Calculated properties

* Cu3Au-type MnPt₃, -0.8% (110) biaxial strain: r2SCAN magnetic moment 1.16 Bohr magnetons per atom; vs observed: unstrained MnPt3 (Cu3Au type, Pm-3m): saturation moment per atom = 1.03 μB (77 K)
* Ir2Cu2Ni (R-3m), on the lattice of Ir2Cu2Pd: HSE06 theoretical band gap 0.00 eV
* Ga₂SiS (I-42d), -1% uniaxial deformation along [100]: r2SCAN E_strain 0.465 meV atom⁻¹, uniaxial stress σ (positive in tension) -0.685 GPa
* SrCaO₂ (P4/mmm), 8 GPa: r2SCAN lowest zone-center optical phonon frequency (negative if imaginary) 152.8 cm^-1, lattice thermal conductivity at 300 K, averaged over x, y and z 16.46 W/m·K, basal-plane (⊥ c) lattice thermal conductivity at T = 300 K 17.40 W/m·K, κph ∥ c at 300 K 14.59 W/m·K, isotopically pure lattice thermal conductivity κ_pure at 300 K, averaged over x, y and z 16.68 W/m·K